Crystal  Case  Method  Remark  Gallium-71 quadrupolar coupling C_Q [MHz]
a-InGaZnO4 at a low density of 5.24 g/cm³  Ga atom (bonded to 4 O at 1.81 to 1.91 Å), defect-free, quenched sample 5  LAK on r2SCAN geometries  such values missed their lab check; a learned potential made the glass  18.3